Simulation summary

With r²SCAN, we obtain for the S_C-S_C associate in C (Fd-3m, cubic) (in the q = +2 charge state) (remark: such values missed their lab check; one k-point can split like atoms by about 0.3 eV) an initial-state C 1s binding-energy shift from the perfect crystal (mean over 3 atoms 2.0 Å from the defect's centre) of 2.26 eV, an initial-state C 1s binding-energy shift from the perfect crystal (mean over 3 atoms 2.2 Å from the defect's centre) of 2.57 eV, an initial-state C 1s binding-energy shift from the perfect crystal (mean over 2 atoms 2.7 Å from the defect's centre) of 1.93 eV, an initial-state C 1s binding-energy shift from the perfect crystal (mean over 3 atoms 3.1 Å from the defect's centre) of 1.67 eV, an initial-state C 1s binding-energy shift from the perfect crystal (mean over 3 atoms 3.4 Å from the defect's centre) of 1.64 eV and an initial-state C 1s binding-energy shift from the perfect crystal (mean over 2 atoms 3.5 Å from the defect's centre) of 1.38 eV.
Calculations on a Rh_i center in 4H-SiC (P6_3mc, hexagonal) (4H polytype, charge state +3) with r²SCAN (remark: such values missed their lab check) yield an initial-state C 1s binding-energy shift from the perfect crystal (mean over 3 atoms 2.2 Å from the defect's centre, the lower in value of 2 sorts there) of 2.19 eV and an initial-state C 1s binding-energy shift from the perfect crystal (mean over 3 atoms 2.2 Å from the defect's centre, the higher in value of 2 sorts there) of 2.43 eV.